Calculated properties

At the r2SCAN+rVV10 level, TaN(10-10) [P-6m2] on monoclinic ZrO2(110) (remark: this method failed a lab check: work of separation) shows a work of separation of 1.21 J m-2.

At the r2SCAN+rVV10 level, cubic CoSi(100) on tetragonal Ag2BaGeS4(001) (remark: this method failed a lab check: work of separation) shows a work of separation of 1.08 J m-2.

According to r2SCAN+rVV10, Fm-3m BaSe(100) on P63/mmc WSe2(0001) has a work of separation of 0.344 J m-2, a shortest nearest-neighbour distance across the interface of 3.50 Å and an interface dipole barrier of -0.287 eV.

According to r2SCAN+rVV10, orthorhombic ZrPtGe(001) on monoclinic Y2SiO5(10-1) (remark: this method failed a lab check: work of separation) has a work of separation of 1.17 J m-2.